Q: What does DFT-LDA give for neutral B_i in cubic CaMgNi4 (F-43m) (24 atoms per supercell, pure elements as reference) (remark: doubtful: it includes the strain energy of another functional's geometry)?
A: The formation energy is 0.67 eV.

Q: What does SevenNet-l3i5 (machine-learned potential) give for neutral Cu_i in trigonal Al2Cu (P-3m1) (Al-rich limit, 27-atom supercell under +2% (0001) biaxial strain ({111} of the parent cubic lattice))?
A: The formation energy is 1.45 eV.

Task: estimate the SevenNet-0+D3(BJ) (machine-learned potential) result for a neutral As vacancy in zinc-blende AlAs (F-43m) (32-atom cell, As-rich).
Answer: formation energy 3.25 eV

Task: estimate the DFT (PBE) result for a neutral Ga-on-Sb antisite (next to 2 Al and 2 Ga) in InGa2AlSb4 (Pmm2) (under -1.6% of biaxial strain in the (001) plane ({001} on the underlying tetragonal axes), 32-atom cell, from the pure elements) (remark: doubtful: it includes the strain energy of another functional's geometry).
Answer: formation energy 1.25 eV

Task: estimate the r²SCAN+rVV10 result for neutral Va_N (next to 2 Ti and 4 Zr) in tetragonal TiZrN2 (P4/mmm) (32 atoms per supercell, pure elements as reference).
Answer: formation energy 3.75 eV

Q: What does DFT (r2SCAN) give for neutral Va_P in rhombohedral boron subphosphide (B6P) (R-3m) (supercell size: 28 atoms, chemical potential limit: P-rich)?
A: The formation energy is 6.62 eV.

Task: estimate the DFT (r2SCAN) result for neutral Na_i in thenardite (sodium sulfate) (Fddd) (42 atoms per supercell, pure elements as reference).
Answer: formation energy 3.33 eV

Task: estimate the MACE-MPA-0+D3(BJ) (machine-learned potential) result for neutral Va_Sn in half-Heusler ZrPdSn (24 atoms per supercell, pure elements as reference).
Answer: formation energy 4.33 eV

Q: What does PET-OMAD-S (machine-learned potential) give for neutral Va_Sn in rhombohedral SnPbSSe (R3m) (28 atoms per supercell, pure elements as reference)?
A: The formation energy is 0.93 eV.

Q: What does DFT (PBE) give for neutral Va_N in cubic germanium nitride (Ge3N4) (I-43d) (supercell size: 28 atoms, chemical potential limit: N-rich)?
A: The formation energy is 2.32 eV.

Task: estimate the DFT (PBE) result for neutral Ge_Sn in orthorhombic SnSi2CGe2 (Imm2) (30 atoms per supercell, pure elements as reference).
Answer: formation energy -0.08 eV

Task: estimate the DFT (PBE) result for a neutral Ge interstitial in hexagonal FeGe (P6/mmm) (36-atom cell, Ge-rich).
Answer: formation energy 1.12 eV

Q: What does PET-MAD-S 1.6 (machine-learned potential) give for neutral Va_Ge (site 5 of 6) in trigonal Ge3C (P3m1) (supercell size: 32 atoms, chemical potential limit: C-rich)?
A: The formation energy is 1.68 eV.

Task: estimate the PBE+D3(BJ) result for a neutral Al-on-P antisite (site 1 of 2) in Ga2Al2P3As (Pmm2) (32-atom cell, from the pure elements) (remark: doubtful: it includes the strain energy of another functional's geometry).
Answer: formation energy 3.66 eV

Q: What does SevenNet-l3i5+D3(BJ) (machine-learned potential) give for a neutral O vacancy (site 1 of 5) in Ba3Sr2Ta2Nb2O15 (P3m1) (24-atom cell, from the pure elements)?
A: The formation energy is 5.46 eV.

Task: estimate the PET-OMat-S (machine-learned potential) result for a neutral As vacancy (next to 3 Al and 1 Ga) in GaAlNAs (P3m1) (32-atom cell, from the pure elements).
Answer: formation energy 1.01 eV

Q: What does PET-OMat-S (machine-learned potential) give for neutral As_P in CuPt-ordered Ga2PAs (28 atoms per supercell, pure elements as reference)?
A: The formation energy is 0.10 eV.

Task: estimate the DFT (r2SCAN) result for neutral Va_S (next to 4 Cd) in trigonal Cd3Hg3S2Se4 (P3m1) (36 atoms per supercell, pure elements as reference).
Answer: formation energy 3.04 eV

Task: estimate the DFT (r2SCAN) result for neutral C_N in rhombohedral ZrNbCN (R3m) (28 atoms per supercell, pure elements as reference).
Answer: formation energy 1.42 eV

Q: What does MACE-MPA-0 (machine-learned potential) give for a neutral N vacancy (next to 3 In and 3 Y) in YIn2N3 (P-3m1) (24-atom cell, from the pure elements)?
A: The formation energy is 1.98 eV.

Q: What does PBE+D3(BJ) give for a neutral W-on-Mo antisite (site 1 of 2) in WMo3Se8 (P-6m2) (48-atom cell, from the pure elements)?
A: The formation energy is 0.34 eV.

Task: estimate the SevenNet-l3i5 (machine-learned potential) result for neutral Va_S (site 5 of 5) in trigonal Zn6S5Se (P3m1) (36 atoms per supercell, pure elements as reference).
Answer: formation energy 3.93 eV

Task: estimate the MACE-MPA-0+D3(BJ) (machine-learned potential) result for a neutral Cu interstitial in MgZnO2 (P3m1) (32-atom cell, from the pure elements).
Answer: formation energy 3.46 eV

Q: What does MACE-MPA-0 (machine-learned potential) give for neutral Va_Ti in rhombohedral barium titanate (35 atoms per supercell, pure elements as reference)?
A: The formation energy is 13.13 eV.